When an O vacancy with added Cl near the interface of amorphous SiO2 on amorphous InGaZnO4 (model 2) (3.2 Å into the amorphous InGaZnO4 from interface 1) is calculated with r²SCAN (remark: one site in one model; a nearby site is lower; a lower state of another sort isn't counted; a lower structure may be missing; not checked against measurements), the binding energy of Cl relative to a free Cl atom (positive if bound), Fermi level at the VBM of amorphous InGaZnO4 is 2.51 eV and the binding energy of Cl relative to a free Cl atom (positive if bound), Fermi level at midgap of amorphous InGaZnO4 is 3.27 eV.
When O vacancy with added Cl near the amorphous HfO2/amorphous In2O3 interface (depth in a-In2O3 = 6.5 Å, relative to interface 1) is calculated with HSE (remark: one site in one model; a lower structure may be missing; not checked against measurements), the binding energy of Cl relative to a free Cl atom (positive if bound), Fermi level at the VBM of amorphous In2O3 is 1.31 eV, the binding energy of Cl relative to a free Cl atom (positive if bound), Fermi level at midgap of amorphous In2O3 is 2.33 eV and the Cl binding energy with E_F at the conduction band edge of a-In2O3 (free-atom reference, positive = bound) is 3.35 eV.